Q: What does HSE06 give for Zn2VO4 in No. 74?
A: The calculated E_g is 2.94 eV.

Q: What does HSE06 give for LaSnTe in No. 139?
A: The calculated E_g is 0.00 eV.

Task: estimate the HSE06 result for C24H32N4O6 in No. 2.
Answer: calculated E_g 4.33 eV

Task: estimate the HSE06 result for ZrS2Cl2 in No. 12.
Answer: calculated E_g 2.33 eV

Task: estimate the HSE06 result for SI2O6 in C2/c.
Answer: calculated E_g 3.08 eV

Q: What does HSE06 give for Fe3Co2 in No. 166?
A: The calculated E_g is 0.00 eV.

Task: estimate the r²SCAN+rVV10 result for Cs2InAlCl6 in Fm-3m.
Answer: calculated E_g 3.07 eV

Q: What does HSE06 give for Cs4CaGe3Br12 in No. 229?
A: The calculated E_g is 2.13 eV.

Task: estimate the r2SCAN result for SrNi2Cu in No. 166.
Answer: calculated E_g 0.00 eV

Q: What does r²SCAN+rVV10 give for BaSrAuP in No. 216?
A: The calculated E_g is 0.84 eV.

Q: What does r2SCAN give for Na3Ca3InP4 in No. 186?
A: The calculated E_g is 1.30 eV.

Q: What does r2SCAN give for BaFe2H6 in No. 191?
A: The calculated E_g is 0.00 eV.

Q: What does HSE06 give for CeSc(BO3)2 in R-3?
A: The calculated E_g is 4.68 eV.

Task: estimate the r2SCAN result for Mg3MnIr2 in No. 227.
Answer: calculated E_g 0.00 eV

Q: What does r²SCAN+rVV10 give for Y2Te2S in No. 72?
A: The calculated E_g is 0.23 eV.

Task: estimate the HSE06 result for Li4GaCr3O8 in No. 10.
Answer: calculated E_g 5.12 eV

Task: estimate the r2SCAN result for BaIr2Ga2B in No. 123.
Answer: calculated E_g 0.00 eV

Task: estimate the r2SCAN result for Na4Cd2Si3O10 in No. 15.
Answer: calculated E_g 3.38 eV

Task: estimate the HSE06 result for NiZr6N4 in Cmcm.
Answer: calculated E_g 0.00 eV

Q: What does r²SCAN+rVV10 give for KAcSn2Cl8 in No. 2?
A: The calculated E_g is 3.75 eV.

Task: estimate the HSE06 result for Li3W(PO4)2 in No. 12.
Answer: calculated E_g 3.64 eV

Task: estimate the HSE06 result for CsMgCrF6 in P312.
Answer: calculated E_g 5.92 eV

Q: What does HSE06 give for Gd3MnGaS7 in No. 173?
A: The calculated E_g is 2.80 eV.

Task: estimate the r2SCAN result for Lu5Ni19B6 in No. 191.
Answer: calculated E_g 0.00 eV

Task: estimate the r²SCAN+rVV10 result for half-Heusler LiMgBi in No. 216.
Answer: calculated E_g 1.10 eV
Experiment gives it a band gap of 0.4 eV (antifluorite type).

Task: estimate the HSE06 result for SrCaAgGa in No. 216.
Answer: calculated E_g 0.00 eV

Q: What does HSE06 give for Ti4Se5S in C2/m?
A: The calculated E_g is 0.00 eV.

Task: estimate the HSE06 result for C32H30Cl4N4O4 in No. 2.
Answer: calculated E_g 4.73 eV

Task: estimate the HSE06 result for NiMnO(BO3) in Pc.
Answer: calculated E_g 2.02 eV

Task: estimate the HSE06 result for C2H14F2Fe2N2O10S2 in No. 2.
Answer: calculated E_g 4.39 eV

Task: estimate the HSE06 result for K2CaThSe4 in P2/m.
Answer: calculated E_g 2.77 eV

Task: estimate the HSE06 result for CsAgHBr3 in C2/m.
Answer: calculated E_g 3.59 eV